Calculated properties

Q: What does RPBE give for a single Al adatom on the adsorbate-free W-terminated WC(0001) face (unreacted on the surface) (remark: the same calculation in r2SCAN+rVV10 missed its lab check)?
A: The binding energy relative to the free atom (positive = bound) is 2.78 eV.

Task: estimate the rev-vdW-DF2 result for a single Mo adatom on fluorinated α-Al2O3(0001), with 15.3 bridging F per nm² (unreacted with the surface) (remark: the same calculation in r2SCAN+rVV10 missed its lab check).
Answer: binding energy relative to the free atom (positive = bound) 0.14 eV